Calculations on an N atom (bonded to 2 C, and to Hf of the surface) of intact adsorbed pyridine on monoclinic HfO2(001) after fluorination, with 7.6 F atoms/nm² in bridge sites (0.95 nm⁻² coverage) with HSE06 ΔSCF on r2SCAN+rVV10 geometries (remark: its lab check passed, but had no case like this; one of several forms of this termination; the surface is metastable, as it has a lower form) yield a binding energy E_b of the nitrogen 1s level with respect to the vacuum level of the surface without adsorbates (calibrated to one measured line) of 405.67 eV.

With r2SCAN ΔSCF on r2SCAN+rVV10 geometries, we obtain for an N atom (in H3NSi3; bonded to 3 Si, and to Pt of the surface) of reacted trisilylamine (split into H3NSi3 (on Pt) and 6 × H (on Pt)) on clean Pt(111) (0.94 nm⁻² coverage) (remark: its lab check passed, but had no case like this; other products may be lower) a N 1s binding energy (referenced to the Fermi level, calibrated to one measured line) of 397.00 eV.

Calculations on an N atom (bonded to 5 Ti at 2.05 to 2.15 Å and 1 Al at 2.32 Å; bonded to the added Al; in the electrode's outer plane) at Al on Zr's site (2.4 Å into the monoclinic ZrO2(010) from the electrode's outer plane) in a stack of monoclinic ZrO2(010) between TiN(001) electrodes with PBEsol ΔSCF on r2SCAN geometries (remark: atoms' shifts narrowly missed their lab check; one small model of the interface; the stack has a lower, rebuilt form; includes a wider rearrangement of the stack; the stack's own moments are left out) yield a N 1s BE (vs. E_F, calibrated to one measured line) of 397.06 eV, a ΔBE of N 1s (reference: mean line inside the electrode, defect absent) of -0.20 eV, a nitrogen 1s chemical shift excluding final-state screening, referred to the average photoemission line inside the electrode when the defect is not present of -0.27 eV and a screening term of ΔBE(N 1s) vs. avg. BE inside the electrode without the defect of 0.07 eV.

With PBEsol ΔSCF on r2SCAN+rVV10 geometries, we obtain for an N atom (bonded to 2 C and Si; one of 2 alike) of intact adsorbed SiH2(NEt2)2 on clean Ir(111) (0.63 nm⁻² coverage) (remark: its lab check passed, but had no case like this; at best metastable, as a reacted form is lower) a N 1s binding energy (referenced to the Fermi level, calibrated to one measured line) of 398.10 eV.

With r2SCAN ΔSCF on r2SCAN+rVV10 geometries, we obtain for an N atom (in C6H16N2Zr; bonded to 2 C and Zr; one of 2 alike) of the adsorbed product of the step O-H* + O-Zr(NEtMe)3* → (O)2Zr(NEtMe)2* + HNEtMe (earlier: Zr(NEtMe)4 binds at O-H and loses NEtMe as HNEtMe) on amorphous InGaZnO4 with 6.9 OH per nm² (coverage 0.86 per nm²) (remark: its lab check passed, but had no case like this; one small patch, and a learned potential made the glass; the surface is metastable, as it has a lower form; the product may have lower forms) a binding energy E_b of the nitrogen 1s level with respect to the vacuum level of the surface without adsorbates (calibrated to one measured line) of 402.20 eV.

Calculations on an N atom (in a molecule with no bond to the surface; bonded to H and 2 C; accepting an H bond from O, donating an H bond to O) of intact adsorbed HNMe2 on Si(100)-(2×1), with one OH and one H on each dimer, and every OH on the same side of the row (coverage 0.85 per nm²) with PBEsol ΔSCF on r2SCAN+rVV10 geometries (remark: the surface is metastable, as it has a lower form) yield a binding energy E_b of the nitrogen 1s level with respect to the vacuum level of the surface without adsorbates (calibrated to one measured line) of 404.30 eV.

Calculations on a surface N atom (bonded to 2 Si, and to O of the adsorbate; 2.5 Å below the adsorbate-free surface's top heavy atom) beside adsorbed atomic O on β-Si3N4(10-10) (4.5 NH2/nm², 4.5 NH/nm²) (0.76 nm⁻² coverage) with r2SCAN ΔSCF on r2SCAN+rVV10 geometries (remark: its lab check passed, but had no case like this; at best metastable, as a reacted form is lower; a bond of the surface opens) yield a binding energy E_b of the nitrogen 1s level with respect to the vacuum level of the surface without adsorbates (calibrated to one measured line) of 402.85 eV, a nitrogen 1s core-electron binding energy shift (ΔCEBE) from the same level in the substrate of 1.51 eV, an initial-state contribution to the N 1s core-level shift relative to the substrate peak of 1.36 eV and a N 1s core-level shift from the substrate line (final-state part only) of 0.15 eV.

With r2SCAN ΔSCF on r2SCAN+rVV10 geometries, we obtain for an N atom (in C9H17N2O3Zr; bonded to 2 C and Zr, and to Zr of the surface; one of 2 alike) of the adsorbed product of the step O-Zr(C5H5)(NMe2)2* + O3 → O-Zr(C5H5)(NMe2)(NMeCH2-OOOH)* (earlier: ZrCp(NMe2)3 binds at O-H and loses NMe2 as HNMe2) on hydroxyl-covered monoclinic ZrO2(-111) with a bridging OH density of 4.5 × 10¹⁴ cm⁻² (0.75 nm⁻² coverage) (remark: its lab check passed, but had no case like this; the product may have lower forms) a binding energy E_b of the nitrogen 1s level with respect to the vacuum level of the surface without adsorbates (calibrated to one measured line) of 402.72 eV.

Calculations on an N atom (in C12H29N3Ta; bonded to 2 C and Ta; one of 2 alike) of the adsorbed product of the step O-H* + Ta(NtBu)(NEt2)3 → O-Ta(NtBu)(NEt2)2* + HNEt2 on amorphous Ta2O5 with 4.7 OH per nm² (coverage 0.79 per nm²) with PBEsol ΔSCF on r2SCAN+rVV10 geometries (remark: its lab check passed, but had no case like this; one small patch, and a learned potential made the glass; the surface is metastable, as it has a lower form; the product may have lower forms) yield a binding energy E_b of the nitrogen 1s level with respect to the vacuum level of the surface without adsorbates (calibrated to one measured line) of 401.93 eV.